Formula & Symmetry & System & Method & Result \\
\hline
cubic Ti₂MnCo & Fm3̄m, no. 225 & neutral Mn on the Co site, relative to the pure elements, supercell of 32 atoms & SevenNet-0 (machine-learned potential) & defect formation energy 0.2 eV \\
monoclinic Na₃BSeS₂ & C2/c, no. 15 & - & HSE06@PBE & theoretical band gap 3.4 eV \\
monoclinic K₂Na₂H₄SeS₃ & Cm, no. 8 & - & PET-OMat-S+D3(BJ) (machine-learned potential) & modulus of rigidity (Hill average) 5.86 GPa; VRH-averaged elastic modulus E 15.85 GPa; highest Gamma-point phonon wavenumber of the calculated cell 2580 cm-1; energy relative to the composition-weighted average of KNaH₂S₂ and KNaH₂Se₂ in their Pm forms -1.211 meV per atom; Voigt-Reuss-Hill Poisson ratio ν_VRH 0.353; longitudinal sound speed in the polycrystalline material 3.509 km s⁻¹ \\
monoclinic MoGeSi & P2₁/m, no. 11 & (010) surface plane, 5.1 Å thick film & PET-OMAD-S (machine-learned potential) & γ_surf 2.2 J m⁻² \\
monoclinic CoNi₆ & C2/m, no. 12 & (100) surface plane, 14.9 Å thick film & PBEsol & mean nearest-neighbor separation 2.412 Å; geometric slab thickness excluding atomic radii 13.91 Å; minimum nearest-neighbour distance 2.353 Å \\
Cd3ZnS2Se2 & P3m1 & Ga substituting for Zn, 1 in 4 & PET-OMat-S (machine-learned potential) & ΔE_sub 0.7 eV \\
monoclinic ordered Hf₀.₅Zr₀.₅SeTe & Pm, no. 6 & isolated sheet, layer count 2 & PBE+D3(BJ) & theoretical band gap 0.0 eV \\
triclinic ordered In₀.₈Al₀.₂P₀.₆As₀.₄ & P1, no. 1 & - & PBE & volume per atom 26 Å³ per atom \\